According to LAK on r2SCAN geometries, an O atom (bonded to 1 Ga and 3 Zn; 2.94 Å from the defect) at an O vacancy holding one H (charge -1; as H on metal; the missing O was bonded to 1 In, 1 Ga and 1 Zn; nearest metals In at 1.6 Å, Ga at 1.7 Å, Zn at 2.5 Å, Zn at 2.7 Å and Ga at 3.7 Å) in amorphous InGaZnO4 (remark: such values missed their lab check; a learned potential made the glass; metals trap two of the electrons, and in HSE06 such forms are almost never as stable as charge +1) has a ¹⁷O quadrupole coupling C_Q (eQV_zz/h) of -2.02 MHz.